DFT results

r2SCAN ΔSCF on r2SCAN+rVV10 geometries run on clean Mo(110) surface, surface Mo atom (bonded to H and 10 Mo, and to Si of the adsorbate; level with the adsorbate-free surface's top heavy atom; one of 2 alike) beside reacted SiH3Cl (split into SiH2 (on Mo), H (on Mo) and Cl (on Mo)), surface coverage 0.89 nm⁻² (remark: its lab check passed, but had no case like this; other products may be lower) finished: Mo 3d5/2 core-level binding energy relative to E_F (calibrated against one experimental peak) = 227.62 eV, Mo 3d5/2 binding energy shift relative to the substrate peak = -0.28 eV, Mo 3d5/2 initial-state shift vs. the substrate line = -0.25 eV, ΔBE_final(Mo 3d5/2) vs. substrate peak = -0.03 eV